r2SCAN+rVV10 run on NiMnSe4 [#10] finished: elastic stiffness constant C11 = 40.9 GPa, elastic stiffness constant C12 = 28.1 GPa, elastic stiffness constant C13 = 30.3 GPa, elastic stiffness constant C22 = 139 GPa, elastic stiffness constant C23 = 37.6 GPa, elastic stiffness constant C33 = 127 GPa
r2SCAN meta-GGA run on Ra2PdO4 [I4/mmm] finished: optical absorption per unit volume of a small spherical particle in water between 400 and 700 nm = 23 μm²/μm³, optical absorption per unit volume of a small spherical particle in water between 700 and 1350 nm = 18 μm²/μm³